Calculated properties

* Y2Pt2Cu15 in C2/m: r²SCAN formation energy -0.25 eV per atom
* Ba2BiCuSe4 in Cmc21: r2SCAN+rVV10 formation energy -1.36 eV per atom
* PaOsSe4 in P2/m: r2SCAN+rVV10 formation energy -0.83 eV per atom
* La2NiAlI in P6_3/mmc, ISPIN = 1: r²SCAN formation energy -0.89 eV per atom
* NaLaSe2 in R-3m: r2SCAN+rVV10 formation energy -2.01 eV per atom
* LiLuOS in P4/nmm: r2SCAN+rVV10 formation energy -2.68 eV per atom
* Ta4Co3Sn4 in P-43m, no spin: r²SCAN formation energy 0.00 eV per atom
* Zr2NiPt in Amm2: r²SCAN formation energy -0.82 eV per atom
* Ca3Mn2Bi2Te2 in R-3m: r²SCAN formation energy -1.08 eV per atom
* Ba3MnFeO5(OH)2 in P1: r2SCAN+rVV10 formation energy -2.32 eV per atom
* LaIrBN in P4/nmm: PBE formation energy -1.09 eV per atom
* wurtzite-derived Mg2SbN3: HSE06 formation energy -0.39 eV per atom
* ZrCr4As2 in P4_2/mnm: r²SCAN formation energy -0.32 eV per atom
* Th3SbN3F3 in R3m: r2SCAN+rVV10 formation energy -2.81 eV per atom
* Tl3Fe3V2O11 in P1: r²SCAN formation energy -1.79 eV per atom
* BaRhO3 in Imma, ISPIN = 1: r²SCAN formation energy -1.75 eV per atom
* Mg2ZrI6 in P3m1: r2SCAN+rVV10 formation energy -1.12 eV per atom
* LiBaMg in P4_122: r²SCAN formation energy -0.03 eV per atom
* TmScPt2 in Fm-3m: PBE formation energy -1.22 eV per atom
* (SCl3)(BCl4) in R3m: r2SCAN+rVV10 formation energy -0.70 eV per atom
* EuBi3O4Cl4 in Pmm2: r2SCAN+rVV10 formation energy -1.89 eV per atom
* La2Ta17 in I4/mmm: r²SCAN formation energy 0.08 eV per atom
* VOBr in Pmmn: PBE formation energy -1.61 eV per atom
* RbCoO2 in C2: r2SCAN+U formation energy -1.39 eV per atom
* Cs6Pd2Pt in P-3m1: PBE formation energy 0.03 eV per atom
* Ag2TeI6 in P-31m: r²SCAN formation energy -0.17 eV per atom
* Pt2Te3 in Pmmn: optB86b-vdW formation energy -0.12 eV per atom
* Li3TlMgTe3 in Pmm2, ISPIN = 1: r2SCAN+rVV10 formation energy -0.93 eV per atom
* Ra(IO3)2 in C2/c: PBE formation energy -1.02 eV per atom; vs measured: Ra(IO3)2 (phase not stated): formation enthalpy -245.4 kcal/mol (single crystal, 298 K)
* EuRh3B2 in P6/mmm: PBE formation energy -0.62 eV per atom
* Hf2Ti3Os in P3_112: r²SCAN formation energy -0.16 eV per atom
* TlPbO2Cl in C2/m: HSE06 formation energy -0.91 eV per atom